Computed values

Q: What does r²SCAN on HSE06 geometries give for Ru on Si's site in 3C-SiC (F-43m) (3C polytype, charge +1, spin 1/2, about D2d symmetry, nucleus: Ru with 4 C at 1.96 Å, part of the defect and with the most spin) (remark: not checked against measurements)?
A: The C_Q(¹⁰¹Ru) is 151 MHz.

Q: What does DD-PBE0 on HSE06 geometries give for Ru on Ti's site in rutile TiO2 (P42/mnm) (charge +3, spin 1/2, about Cs symmetry, nucleus: Ru with 6 O at 1.74 to 2.13 Å, part of the defect and with the most spin) (remark: not checked against measurements)?
A: The C_Q(¹⁰¹Ru) is 267 MHz.